Simulation summary

tetragonal Au3NiHf2 (space group P4mm, #99) / r²SCAN / elastic constant C11 214 GPa / elastic constant C12 163 GPa / elastic constant C13 127 GPa / elastic constant C33 315 GPa / elastic constant C44 65.5 GPa / elastic constant C66 117 GPa
V5B6 (space group Cmmm) / r²SCAN / elastic constant C44 235 GPa / elastic constant C55 286 GPa / elastic constant C66 239 GPa
monoclinic CoGe / r²SCAN / elastic constant C44 110 GPa / elastic constant C55 79.1 GPa / elastic constant C66 113 GPa / elastic constant C15 -25.4 GPa / elastic constant C25 0.4 GPa / elastic constant C35 -30.8 GPa
hexagonal CuNdSi (space group P6_3/mmc, #194) / r²SCAN / elastic constant C11 186 GPa / elastic constant C12 47.3 GPa / elastic constant C13 71.6 GPa / elastic constant C33 111 GPa / elastic constant C44 55.1 GPa
monoclinic Mn2Ca3Si4O14 (space group C2/c, #15) / r2SCAN+U / elastic constant C44 16.6 GPa / elastic constant C55 63.8 GPa / elastic constant C66 36.4 GPa / elastic constant C15 0.7 GPa / elastic constant C25 17.8 GPa / elastic constant C35 5.5 GPa
trigonal ordered Ba1.5Ca0.5TiO4 (space group P-3m1, #164) / r²SCAN / elastic constant C11 119 GPa / elastic constant C12 51.4 GPa / elastic constant C13 47.0 GPa / elastic constant C33 188 GPa / elastic constant C44 24.3 GPa / elastic constant C14 -10.5 GPa
hexagonal RhLaAs (space group P6_3/mmc, #194) / r²SCAN / elastic constant C11 174 GPa / elastic constant C12 140 GPa / elastic constant C13 66.0 GPa / elastic constant C33 133 GPa / elastic constant C44 30.1 GPa
orthorhombic RhErSi (space group Pnma, #62) / r²SCAN / elastic constant C11 240 GPa / elastic constant C12 79.7 GPa / elastic constant C13 102 GPa / elastic constant C22 242 GPa / elastic constant C23 120 GPa / elastic constant C33 182 GPa
hexagonal ordered Ti3Ga0.5Al0.5 (space group P-6m2, #187) / r²SCAN / elastic constant C11 193 GPa / elastic constant C12 95.4 GPa / elastic constant C13 61.6 GPa / elastic constant C33 228 GPa / elastic constant C44 66.7 GPa
monoclinic In2ZnLa8 (space group C2/m, #12) / r²SCAN / elastic constant C11 42.9 GPa / elastic constant C12 26.3 GPa / elastic constant C13 24.7 GPa / elastic constant C22 61.7 GPa / elastic constant C23 30.0 GPa / elastic constant C33 54.3 GPa
orthorhombic AuEuGe (space group Imm2, #44) / r²SCAN / elastic constant C11 150 GPa / elastic constant C12 43.8 GPa / elastic constant C13 52.2 GPa / elastic constant C22 90.4 GPa / elastic constant C23 51.6 GPa / elastic constant C33 126 GPa
LuPtAl (space group Pnma) / r²SCAN / elastic constant C11 179 GPa / elastic constant C12 95.1 GPa / elastic constant C13 98.6 GPa / elastic constant C22 214 GPa / elastic constant C23 103 GPa / elastic constant C33 189 GPa